DFT results

AsBGa₃N₃ (space group P3m1) was studied in BLYP, where its computed band gap equals 0.00 eV.

Within DFT-PBEsol, Pt₇Zn (space group Fm3̄m) is found to have a computed band gap of 0.00 eV.

Al₂AsIn₃N₂P₂ (space group Cm) was studied in DFT-HSE06, where its computed band gap equals 0.00 eV.

Within DSH, ordered NaIn₀.₅Ga₀.₅Se₂ (space group I4̄) is found to have a computed band gap of 3.34 eV.